First-principles data

[HSE06 on r²SCAN geometries] amorphous form of Ga₂O₃, Ga atom (neighbours O at 1.79, 1.81, 1.81 and 1.97 Å; nearest metal Ga at 2.84 Å; 2.7 Å from the defect) at interstitial H (charge 0; as unbonded H; nearest metals Ga at 2.4 Å, Ga at 2.7 Å, Ga at 2.8 Å, Ga at 2.9 Å and Ga at 3.0 Å) (remark: a learned potential made the glass; this method's Ga and In couplings were 30 to 70% too small in two measured radicals; the isotropic part lacks core polarization; this form is never the stable one in HSE06): isotropic ⁶⁹Ga hyperfine coupling = -21.4 MHz, principal ⁶⁹Ga hyperfine value (smallest in size) = -20.8 MHz, principal ⁶⁹Ga hyperfine value (middle in size) = -21.4 MHz, principal ⁶⁹Ga hyperfine value (largest in size) = -22.0 MHz
[r²SCAN] amorphous oxide with a metal composition of In:Ga:Zn = 1:4:1, Ga atom (neighbours O at 1.86, 1.88, 2.14, 2.14 and 2.33 Å; nearest metal Ga at 2.68 Å; 3.41 Å from the defect) at an O vacancy holding one H (charge 0; as H on metal; the missing O was bonded to 2 Ga; nearest metals Ga at 1.8 Å, Ga at 2.5 Å, Zn at 2.7 Å, Ga at 2.8 Å and Zn at 3.0 Å) (remark: not checked against measurements; a learned potential made the glass; this method's Ga and In couplings were 30 to 70% too small in two measured radicals; the isotropic part lacks core polarization; this form is never the stable one in HSE06): isotropic ⁶⁹Ga hyperfine coupling = 594 MHz, principal ⁶⁹Ga hyperfine value (smallest in size) = 568 MHz, principal ⁶⁹Ga hyperfine value (middle in size) = 573 MHz, principal ⁶⁹Ga hyperfine value (largest in size) = 640 MHz
[LAK on r²SCAN geometries] amorphous oxide of In and Ga in the atomic ratio 1:5, Ga atom (neighbours O at 1.81, 1.85, 1.90 and 2.00 Å; nearest metal Ga at 2.98 Å; 2.03 Å from the defect) at an O vacancy (charge +1; the missing O was bonded to 1 In and 2 Ga; nearest metals Ga at 1.8 Å, Ga at 2.0 Å, In at 2.1 Å, Ga at 3.6 Å and Ga at 3.6 Å) (remark: not checked against measurements; a learned potential made the glass; the isotropic part lacks core polarization; this form is never the stable one in HSE06): isotropic ⁶⁹Ga hyperfine coupling = 36.7 MHz, principal ⁶⁹Ga hyperfine value (smallest in size) = 29.2 MHz, principal ⁶⁹Ga hyperfine value (middle in size) = 30.0 MHz, principal ⁶⁹Ga hyperfine value (largest in size) = 50.8 MHz
[r²SCAN] amorphous InGaZnO₄ with a low mass density of 5.24 g cm⁻³, Ga atom (neighbours O at 1.88, 1.89, 1.90 and 2.04 Å; nearest metal Zn at 3.01 Å; 1.94 Å from the defect) at an O vacancy (charge +1; the missing O was bonded to 1 In, 2 Ga and 1 Zn; nearest metals Ga at 1.8 Å, Ga at 1.9 Å, In at 2.7 Å, Zn at 2.9 Å and Zn at 3.7 Å) (remark: not checked against measurements; a learned potential made the glass; this method's Ga and In couplings were 30 to 70% too small in two measured radicals; the isotropic part lacks core polarization; this form is never the stable one in HSE06): isotropic ⁶⁹Ga hyperfine coupling = 196 MHz, principal ⁶⁹Ga hyperfine value (smallest in size) = 177 MHz, principal ⁶⁹Ga hyperfine value (middle in size) = 179 MHz, principal ⁶⁹Ga hyperfine value (largest in size) = 231 MHz
[r²SCAN] amorphous oxide of Ga and Zn in the atomic ratio 5:1, Ga atom (neighbours O at 1.86, 1.92, 1.92, 1.94 and 2.02 Å; nearest metal Ga at 2.82 Å; 4.04 Å from the defect) at interstitial H (charge 0; as H on metal; nearest metals Ga at 2.0 Å, Ga at 2.4 Å, Ga at 2.9 Å, Ga at 3.0 Å and Ga at 3.0 Å) (remark: a learned potential made the glass; this method's Ga and In couplings were 30 to 70% too small in two measured radicals; the isotropic part lacks core polarization; this form is never the stable one in HSE06): isotropic ⁶⁹Ga hyperfine coupling = 22.8 MHz, principal ⁶⁹Ga hyperfine value (smallest in size) = 20.4 MHz, principal ⁶⁹Ga hyperfine value (middle in size) = 20.8 MHz, principal ⁶⁹Ga hyperfine value (largest in size) = 27.2 MHz
[HSE06 on r²SCAN geometries] amorphous oxide of Ga and Zn in the atomic ratio 1:1, Ga atom (neighbours O at 1.84, 1.85, 1.86 and 1.89 Å; nearest metal Zn at 3.18 Å; 4.83 Å from the defect) at an O vacancy (charge +1; the missing O was bonded to 1 Ga and 3 Zn; nearest metals Ga at 1.8 Å, Zn at 2.1 Å, Zn at 2.7 Å, Ga at 2.8 Å and Zn at 3.1 Å) (remark: not checked against measurements; a learned potential made the glass; this method's Ga and In couplings were 30 to 70% too small in two measured radicals; the isotropic part lacks core polarization; this form is never the stable one in HSE06): isotropic ⁶⁹Ga hyperfine coupling = 81.2 MHz, principal ⁶⁹Ga hyperfine value (smallest in size) = 77.2 MHz, principal ⁶⁹Ga hyperfine value (middle in size) = 77.7 MHz, principal ⁶⁹Ga hyperfine value (largest in size) = 88.7 MHz